DFT results

formula; symmetry; functional; result
orthorhombic potassium strontium osmium oxide (K2SrOsO5); #71; r²SCAN; V/N 15.2 Å³/atom
stannite Ag2CdSnSe4; -; r2SCAN+rVV10; "n(Sn 5p) per atom summed over filled states 2.0; n(Se 4p) per atom summed over filled states 4.8; mean energy of the filled selenium 4p states measured from the valence band edge -2.90 eV"
monoclinic PbTeF6; #14; r²SCAN; bulk elastic modulus 25 GPa
tetragonal cobalt gallium germanide (Co2GaGe); #123; r²SCAN; V/N 11.8 Å³/atom
tetragonal Cs2OsO2F4; #139; r²SCAN; magnetic moment 0.00 μB/atom
monoclinic La5Te5S2; #12; r2SCAN+rVV10; "average Bader charge of La 1.75 e; average Bader charge of Te -1.22 e; average Bader charge of S -1.32 e"
ScTaCoRu; P4mm; r²SCAN; "shear modulus μ 88.9 GPa; modulus of elasticity 226 GPa; Poisson's ratio ν 0.27; theoretical density 10.3 g/cm^3; bulk modulus 164 GPa; A^U 0.08"
CaAg2GaF8; P2/m; HSE; "highest Ag on-site moment magnitude within atom-centered spheres 0.33 Bohr magnetons; highest F on-site moment magnitude within atom-centered spheres 0.12 Bohr magnetons"